When a Ga atom (bonded to 4 O; 3.29 Å from the defect) at interstitial H (charge -1; as a hydroxyl; nearest metals Ga at 2.2 Å, Ga at 2.7 Å, Ga at 3.0 Å, Ga at 3.2 Å and Ga at 3.3 Å) in amorphous Ga2O3 is calculated with DFT (r2SCAN) (remark: not checked against measurements; a learned potential made the glass; metals trap two of the electrons, and in HSE06 such forms are almost never as stable as charge +1; includes a lasting rearrangement of the glass; without the cell's charged background, about 0.2 eV higher per unit of positive charge; with the core hole its sign may differ), the Ga 1s binding energy shift in the initial-state approximation, relative to the Ga mean in the pristine film is 0.10 eV and the initial-state Ga 1s core-level binding energy shift relative to the same atom in the defect-free structure is 0.14 eV.

We ran DFT (r2SCAN) on a Ga atom (bonded to 5 O; 2.35 Å from the defect) at interstitial H (charge +1; as a hydroxyl; nearest metals Ga at 2.4 Å, Ga at 2.5 Å, In at 2.7 Å, Ga at 2.8 Å and Ga at 3.0 Å) in amorphous indium-gallium oxide (1:5 In:Ga) (remark: not checked against measurements; a learned potential made the glass; without the cell's charged background, about 0.2 eV higher per unit of positive charge; with the core hole its sign may differ) and found that its Ga 1s binding energy shift in the initial-state approximation, relative to the Ga mean in the pristine film is 0.35 eV and its initial-state Ga 1s core-level binding energy shift relative to the same atom in the defect-free structure is 0.34 eV.

We ran DFT (r2SCAN) on a Ga atom (neighbours O at 1.84, 1.86, 1.87 and 1.89 Å; nearest metal Ga at 3.02 Å; 3.1 Å from the defect) at interstitial H (charge +1; as a hydroxyl; nearest metals In at 2.7 Å, Ga at 2.7 Å, In at 2.7 Å, Ga at 2.8 Å and In at 2.9 Å) in amorphous indium-gallium oxide (1:1 In:Ga) (remark: not checked against measurements; a learned potential made the glass; includes a lasting rearrangement of the glass; without the cell's charged background, about 0.2 eV higher per unit of positive charge; with the core hole its sign may differ) and found that its Ga 1s binding energy shift in the initial-state approximation, relative to the Ga mean in the pristine film is 0.34 eV and its initial-state Ga 1s core-level binding energy shift relative to the same atom in the defect-free structure is 0.32 eV.

We ran DFT (r2SCAN) on a Ga atom (neighbours O at 1.81, 1.88 and 1.93 Å; H at 1.53 Å; nearest metal Zn at 2.77 Å; 1.53 Å from the defect) at an O vacancy holding two H (charge 0; as two H on metals; the missing O was bonded to 2 In and 1 Zn; nearest metals In at 2.0 Å, In at 2.1 Å, Zn at 2.2 Å, Ga at 2.9 Å and Zn at 3.3 Å) in non-crystalline InGaZnO4 formed by cooling at 3 kelvin per picosecond (remark: not checked against measurements; a learned potential made the glass; with the core hole its sign may differ) and found that its Ga 1s binding energy shift in the initial-state approximation, relative to the Ga mean in the pristine film is 0.10 eV and its initial-state Ga 1s core-level binding energy shift relative to the same atom in the defect-free structure is -0.11 eV.